First-principles data

Formula & Case & Method & Remark & Result \\
\hline
breaking of the Si-C bond of SiF$_3$-CH=CH$_2$ by the OH⁻ anion in aqueous solution (cluster model of an as-deposited or plasma-exposed low-k film) & 3 additional explicit water molecules, 1 M etchant, associative mechanism & DLPNO-CCSD(T)/CBS//B3LYP-D4 plus ωB97M-V/SMD solvation & this method missed its lab check & ΔG$_{RC}$ relative to isolated reactants (T = 25 °C) 35.5 kJ/mol; G(first intermediate, adduct) − G(separated reactants) at 25 °C -57.4 kJ/mol; free energy of the second transition state (formation of the Si–O bond) relative to the isolated reactants at 25 °C -14.7 kJ/mol; Gibbs energy ΔG of the 2nd intermediate (addition complex) relative to the infinitely separated reactants at 25 °C -12.2 kJ/mol; ΔG of TS3 relative to separated reactants (Si–C bond breaking, H transfer, 25 °C) 81.2 kJ/mol; free energy of the product complex with respect to the isolated reactants at 25 °C -153.7 kJ/mol \\
the aqueous cleavage of the Nb-N bond of NbO(OH)2-NHNbO(OH)2 (a cluster model of the oxidised surface of a nitride of Nb) by HF & 3 further explicit waters, etchant at 1 mol/L, a path on which the metal first binds the new group & ωB97M-V/SMD//B3LYP-D4 & this method missed its lab check; includes the metal's uptake of water; the metal may hold too few waters; forms with a further bridge, which can be much lower, were left out & ΔG$_{RC}$ relative to isolated reactants (T = 25 °C) -65.7 kJ/mol; ΔG‡(TS1) vs. separated reactants (Nb–F formation, 25 °C) -55.0 kJ/mol; free energy of intermediate 1 (bond not yet cleaved, new ligand other than water bound to the metal) at 25 °C with respect to the separated reactants -61.9 kJ/mol; relative Gibbs energy ΔG of INT2 (bond uncleaved, incoming non-water group bound to the metal, 25 °C, separated reactants as zero) -108.9 kJ/mol; G$_{rel}$ of the 3rd TS (Nb–N bond scission with H transfer, T = 25 °C, zero at isolated reactants) -79.4 kJ/mol; free energy of the product complex with respect to the isolated reactants at 25 °C -152.7 kJ/mol \\
Si-Si back-bond oxidation of edge SiHF-Si on an H-saturated Si10 cluster mimicking a (100) silicon face, by H$_2$O$_2$ and HF in water & 3 additional explicit water molecules, 1 M preassociated etchant, stepwise oxidation & r²SCAN-D4/SMD//B3LYP-D4 & this method missed its lab check & ΔG$_{RC}$ relative to isolated reactants (T = 25 °C) 24.1 kJ/mol; first transition-state free energy with respect to infinitely separated reactants (silicon–oxygen bond formation and hydrogen transfer, 25 °C) 45.2 kJ/mol; Gibbs free energy of the intermediate (adduct) relative to the separated reactants at 25 °C 38.9 kJ/mol; ΔG(TS2) vs. separated reactants (Si–O formation, Si–Si and O–O scission, H transfer, 25 °C) 34.9 kJ/mol; free energy of the product complex with respect to the isolated reactants at 25 °C -467.0 kJ/mol \\
aqueous cleavage of the Si-C bond of SiF3-C≡CH (a cluster model of a low-k film, as made or after a plasma) by OH⁻ & 3 additional explicit water molecules, 1 M etchant, associative mechanism & ωB97M-V/SMD//B3LYP-D4 & this method missed its lab check & ΔG$_{RC}$ relative to isolated reactants (T = 25 °C) 28.1 kJ/mol; G(first intermediate, adduct) − G(separated reactants) at 25 °C -89.2 kJ/mol; Gibbs energy of the second transition state relative to the separated reactants (Si-C breaks, 25 °C) -5.1 kJ/mol; Gibbs free energy of the second intermediate (bond cleaved, new group on the central atom) relative to the separated reactants at 25 °C -16.4 kJ/mol; free energy of the product complex with respect to the isolated reactants at 25 °C -145.2 kJ/mol \\
aqueous cleavage of the Ge-H bond of Ge(GeH3)3-H (a cluster model of germanium) by F⁻ with NH4⁺ & 3 more waters included explicitly, 1 mol dm⁻³ etchant with its components already associated, proceeds directly with no adduct & PBE0-D3(BJ)/SMD//B3LYP-D4 & this method missed its lab check & ΔG$_{RC}$ relative to isolated reactants (T = 25 °C) 22.4 kJ/mol; free energy barrier measured from the isolated reactants at 25 °C for forming Ge–F and breaking Ge–H with H transfer 144.7 kJ/mol; free energy of the product complex with respect to the isolated reactants at 25 °C 61.7 kJ/mol \\
the aqueous cleavage of the Sn-O bond of Sn(OH)-OSnOH (a cluster model of SnO) by water & 3 further explicit waters, in pure water, hydrolysis & ωB97M-V/C-PCM//B3LYP-D4 & this method missed its lab check; includes the metal's uptake of water; the metal may hold too few waters; forms with a further bridge, which can be much lower, were left out & ΔG$_{RC}$ relative to isolated reactants (T = 25 °C) -91.1 kJ/mol; free energy of the product complex with respect to the isolated reactants at 25 °C -76.2 kJ/mol \\
Al–N bond cleavage in Al(OH)$_2$(H$_2$O)-NH$_2$ (a cluster model of AlN) by HBr in aqueous solution & reactants plus 3 explicit H2O, preformed etchant complex conc. 1 M, incoming group attaches to the metal first & ωB97M-V/C-PCM//B3LYP-D4 & this method missed its lab check; includes the metal's uptake of water; the metal may hold too few waters & ΔG$_{RC}$ relative to isolated reactants (T = 25 °C) -32.2 kJ/mol; first transition-state free energy with respect to infinitely separated reactants (aluminum–bromine bond formation and hydrogen transfer, 25 °C) -16.3 kJ/mol; ΔG(INT) relative to isolated reactants (bond unbroken, new metal-bound group other than H₂O, T = 25 °C) -19.2 kJ/mol; ΔG‡(TS2) with respect to the separated reactants for Al–N bond scission at 25 °C 23.9 kJ/mol; free energy of the product complex with respect to the isolated reactants at 25 °C -30.9 kJ/mol \\
neutral Cd–S bond hydrolysis in Cd(OH)(H$_2$O)$_2$–SH (CdS cluster model) in water & hydrolysis in pure water, 3 additional explicit water molecules & PBE0-D3(BJ)/SMD//B3LYP-D4 & this method missed its lab check; includes the metal's uptake of water; the metal may hold too few waters & ΔG$_{RC}$ relative to isolated reactants (T = 25 °C) -12.1 kJ/mol; Gibbs energy of activation Δ‡G from separated reactants (cadmium–sulfur bond cleavage, T = 25 °C) 57.2 kJ/mol; free energy of the product complex with respect to the isolated reactants at 25 °C 54.7 kJ/mol \\
aqueous wet-etch step in which water breaks the Si-F bond of the post-halogen-etch silicon model cluster Si(SiH$_3$)$_3$-F & +2 explicit H2O, pure H2O, associative & ωB97M-V/SMD//B3LYP-D4 & this method missed its lab check & ΔG$_{RC}$ relative to isolated reactants (T = 25 °C) 17.6 kJ/mol; ΔG‡(TS1) vs. separated reactants (Si–O formation, 25 °C) 71.9 kJ/mol; G(first intermediate, adduct) − G(separated reactants) at 25 °C 66.9 kJ/mol; Gibbs energy ΔG of the 2nd intermediate (addition complex) relative to the infinitely separated reactants at 25 °C 78.9 kJ/mol; ΔG(separated reactants → TS3, 25 °C) for Si–F cleavage coupled with 2 H transfers 81.7 kJ/mol; free energy of the product complex with respect to the isolated reactants at 25 °C 32.9 kJ/mol \\
silicon nitride wet-etch step in which two HF molecules cleave the Si-N bond of the model cluster Si(NHSiH$_3$)(OH)$_2$-NHSiH$_3$ in water & 3 additional explicit water molecules, 1 M preassociated etchant, associative pathway & ωB97M-V/SMD//B3LYP-D4 & this method missed its lab check & ΔG$_{RC}$ relative to isolated reactants (T = 25 °C) 18.0 kJ/mol; ΔG‡(TS1) vs. separated reactants (Si–F formation, 25 °C) 43.5 kJ/mol; G(first intermediate, adduct) − G(separated reactants) at 25 °C -6.8 kJ/mol; Gibbs energy ΔG of the 2nd intermediate (addition complex) relative to the infinitely separated reactants at 25 °C -8.3 kJ/mol; ΔG‡(TS2) with respect to the separated reactants for Si–N bond scission at 25 °C -3.3 kJ/mol; free energy of the product complex with respect to the isolated reactants at 25 °C -43.7 kJ/mol \\
acidic hydrolysis of Ge(OH)$_3$-OSiH$_3$ (model cluster for the oxide of SiGe) at its Ge–O bond using H$_3$O⁺ in aqueous medium & microsolvated with 1 extra H2O, 1 mol·L⁻¹ etchant, associative (via adduct) & PBE0-D3(BJ)/SMD//B3LYP-D4 & this method missed its lab check; with so few waters the separated reactants lie too high, so the etchant seems too reactive & ΔG$_{RC}$ relative to isolated reactants (T = 25 °C) 18.2 kJ/mol; G(first intermediate, adduct) − G(separated reactants) at 25 °C 62.6 kJ/mol; Gibbs energy ΔG of the 2nd intermediate (addition complex) relative to the infinitely separated reactants at 25 °C 47.3 kJ/mol; G$_{rel}$ of the 3rd TS (Ge–O bond scission with H transfer, T = 25 °C, zero at isolated reactants) 52.4 kJ/mol; free energy of the product complex with respect to the isolated reactants at 25 °C 34.7 kJ/mol \\
oxidation of SiH$_3$-H at its Si-H bond by HF-containing aqueous H$_2$O$_2$ & 3 additional explicit water molecules, 1 M preassociated etchant, single-step oxidation & ωB97M-V/C-PCM//B3LYP-D4 & this method missed its lab check & ΔG$_{RC}$ relative to isolated reactants (T = 25 °C) 30.4 kJ/mol; G(TS) − G(separated reactants) at 25 °C for the step that forms Si–O and H–O, breaks Si–H and O–O and transfers 4 H 143.6 kJ/mol; free energy of the product complex with respect to the isolated reactants at 25 °C -402.9 kJ/mol \\
the aqueous cleavage of the In-As bond of In(OH)2(H2O)-AsH2 (a cluster model of InAs) by acid hydrolysis with H3O⁺ & 1 further explicit water, etchant at 1 mol/L, hydrolysis & PBE0-D3(BJ)/SMD//B3LYP-D4 & this method missed its lab check; includes the metal's uptake of water; the metal may hold too few waters; with so few waters the separated reactants lie too high, so the etchant seems too reactive & ΔG$_{RC}$ relative to isolated reactants (T = 25 °C) -48.7 kJ/mol; G(TS1) − G(separated reactants), 3 H transfers, 25 °C 43.5 kJ/mol; relative Gibbs free energy of the intermediate at 25 °C (bond not yet cleaved, nothing new on the metal centre apart from water, separated reactants = 0) -2.4 kJ/mol; free energy of the product complex with respect to the isolated reactants at 25 °C 19.3 kJ/mol \\
cleavage of the Ti–O bond of the titanium silicate cluster model TiF$_3$-OSi(OH)$_3$ by OH⁻ in water & hydrolysis in 1 M etchant with 3 extra explicit solvent waters & r²SCAN-D4/SMD//B3LYP-D4 & this method missed its lab check; includes the metal's uptake of water; the metal may hold too few waters; forms with a further bridge, which can be much lower, were left out & ΔG$_{RC}$ relative to isolated reactants (T = 25 °C) -108.1 kJ/mol; Gibbs energy of activation Δ‡G from separated reactants (titanium–oxygen bond cleavage, T = 25 °C) -78.1 kJ/mol; free energy of the product complex with respect to the isolated reactants at 25 °C -94.2 kJ/mol \\
In–N bond cleavage in InF$_2$(H$_2$O)-NHIn(OH)$_2$(H$_2$O) (a cluster model of InN) by HF in aqueous solution & pathway with the entering group first bound to the metal, at 1 M etchant with 3 more explicit waters & ωB97M-V/SMD//B3LYP-D4 & this method missed its lab check; includes the metal's uptake of water; the metal may hold too few waters; forms with a further bridge, which can be much lower, were left out & ΔG$_{RC}$ relative to isolated reactants (T = 25 °C) -72.3 kJ/mol; ΔG‡(TS1) vs. separated reactants (In–F formation, 25 °C) -47.8 kJ/mol; ΔG(INT) relative to isolated reactants (bond unbroken, new metal-bound group other than H₂O, T = 25 °C) -86.2 kJ/mol; Gibbs free energy ΔG at 25 °C of the second transition state, involving cleavage of the In–N bond and 2 hydrogen transfers, referenced to infinitely separated reactants -9.3 kJ/mol; free energy of the product complex with respect to the isolated reactants at 25 °C -91.9 kJ/mol \\
solution-phase Si-Si bond oxidation of Si(OH)$_3$-Si(SiH$_3$)$_3$ (Si cluster model, oxidizer: H$_2$O$_2$, solvent: water) & 3 additional explicit water molecules, 1 M etchant, stepwise oxidation & ωB97M-V/SMD//B3LYP-D4 & this method missed its lab check & ΔG$_{RC}$ relative to isolated reactants (T = 25 °C) 16.8 kJ/mol; Gibbs free energy of the intermediate (adduct) relative to the separated reactants at 25 °C 78.1 kJ/mol; relative Gibbs energy of TS2 at 25 °C (forming Si–O, breaking Si–Si and O–O, 2 H transfers, separated reactants = 0) 93.2 kJ/mol; free energy of the product complex with respect to the isolated reactants at 25 °C -501.4 kJ/mol \\